Computed values

compound & symmetry & system & theory & remark & result \\
\hline
Hf2Sn2S3Se5 & P3m1 & Br substituting for Se (site 3 of 5), 1 in 15 & r2SCAN & doubtful: the moment doesn't fit the electron count, so bands are partly filled on this k-mesh & net spin moment of the cell 0.620 μB; largest spin moment on one atom 0.100 μB \\
Be2GeSiAsP3 & P1 & - & MACE-MPA-0+D3(BJ) (machine-learned potential) & - & bulk modulus 96 GPa \\
AgAuS$_{2}$(0 1 0) surface & C2/m, No. 12 & slab thickness = 3.6 Å & HISS & - & computed band gap 0.0 eV \\
Ba$_{4}$SbI$_{5}$ & C2/m, No. 12 & - & HSE06 & - & formation energy -1.9 eV/atom \\
Lu$_{2}$AlNbO$_{7}$ & Cm, No. 8 & neutral Nb$_{i}$, 33-atom simulation cell & AK13 & - & net spin moment of the cell 1 μB; largest spin moment on one atom 0.720 μB \\
CuAl$_{7}$ & Cm, No. 8 & Pb$_{Al}$ (next to 8 Al and 4 Cu), 1 out of 42 & r2SCAN+SOC & - & density of states within about 0.4 eV of the Fermi level 0.338 states/eV per atom \\
LaCuIn$_{3}$(1 0 0) surface & I4mm, No. 107 & slab thickness = 4.5 Å & r2SCAN & - & work function 4.1 eV \\
Cs$_{2}$NaInBr$_{6}$ & Fm$\bar{3}$m, No. 225 & neutral O$_{i}$, 30-atom simulation cell & r2SCAN & - & largest shift of a host atom 0.966 Å \\
orthorhombic CaZrO$_{3}$(0 0 1) surface & - & slab thickness = 5.6 Å & HSE06 & - & electron affinity 1.8 eV \\
La2YAlO6 & R-3 & Lu substituting for Y, 1 in 4 & r2SCAN & - & substitution energy -0.2 eV \\
Zr$_{2}$PdCu$_{3}$In$_{2}$ & P$\bar{4}$m2, No. 115 & neutral V$_{Pd}$, 32 atoms per supercell, pure elements as reference & HSE06 & doubtful: it includes the strain energy of another functional's geometry & formation energy 2.0 eV \\
SrMg$_{6}$La$_{5}$(0 0 1) surface & Immm, No. 71 & slab thickness = 8.4 Å & r2SCAN+SOC & - & work function 3.3 eV \\